First-principles data

Task: estimate the PBE+D3(BJ) result for an isolated sheet of Sn2GeSe6 (#162) (number of layers: 3).
Answer: ionization energy 5.78 eV

Q: What does optB86b-vdW give for a (100)-oriented surface of ordered PbSe0.8Te0.2 (#12) (18.9 Å slab)?
A: The ionization energy is 4.62 eV.

Q: What does LAK give for a slab model of the (110) surface of PbSe (≈15 Å thick, Pb → Sn substitution at the outermost Pb sites)?
A: The ionization energy is 4.83 eV.

Task: estimate the PBEsol result for a (100)-oriented surface of Ba2CdAs2 (#36) (9.1 Å slab).
Answer: ionization energy 3.47 eV

Task: estimate the r²SCAN+D3(BJ) result for a sheet of BiSbSTe2 (R3m) (1 layer) (remark: doubtful).
Answer: ionization energy 6.21 eV

Q: What does HSE06 give for an isolated sheet of HfSn4S10 (#12) (number of layers: 2) (remark: doubtful: the k-mesh, or the interpolation on it, may be too coarse)?
A: The ionization energy is 7.29 eV.

Q: What does PW91 give for a (010)-oriented surface of BaAu2PbO4 (#12) (3.8 Å slab)?
A: The ionization energy is 5.24 eV.

Q: What does WC give for the (110) surface of rutile ZnF2 (P42/mnm) (6.7 Å film)?
A: The ionization energy is 8.64 eV.

Q: What does HSE06@PBE give for an isolated sheet of PbFI (#129) (1-layer slab)?
A: The ionization energy is 7.12 eV.

Q: What does PBEsol give for the (010) surface of brookite TiO2 (Pbca) (4.6 Å film)?
A: The ionization energy is 8.09 eV.
When TiO2 (phase not stated) is measured, the ionisation energy is 7.3 eV.

Task: estimate the LDA result for an isolated sheet of SnHfO3 (#148) (1-layer slab).
Answer: ionization energy 5.58 eV

Task: estimate the PBEsol result for a (11-20) film of Ta2AsP (about 10 Å thick, with Sb for the outermost As).
Answer: ionization energy 4.44 eV

Task: estimate the r2SCAN result for a (010)-oriented surface of ordered Ge0.5Si0.5O2 (#14) (8.7 Å slab).
Answer: ionization energy 8.97 eV

Q: What does SCAN give for a slab model of the (11-20) surface of GeTe (≈13 Å thick, Ge → Pb substitution at the outermost Ge sites)?
A: The ionization energy is 4.20 eV.

Task: estimate the HSE06@PBE result for a (11-20) film of GaAlP2 (about 8 Å thick ({110} on the underlying cubic axes), with As for the outermost P).
Answer: ionization energy 5.64 eV

Q: What does PBE give for a (001) film of CsCl (about 11 Å thick, with Ag for the outermost Cs)?
A: The ionization energy is 6.99 eV.